Simulation summary

According to r2SCAN+U, Cr$_8$O$_{21}$ [P$\bar{1}$] has a density of 3.07 g cm⁻³ and a formation energy ΔE$_{cp}$ relative to the most competing phases of 38 meV/atom.
According to r2SCAN+U, Cu4Fe3O12 [Im-3] has a mean atomic volume of 9.9 Å³ per atom.
According to GGA-PBE, Ba$_3$NiO$_4$ [R$\bar{3}$c] has a ΔE$_f$ of -2.12 eV per atom.
According to r²SCAN, K2InBi [P41] has a density of 4.03 g cm⁻³ and a cohesive energy per atom of 1.98 eV per atom.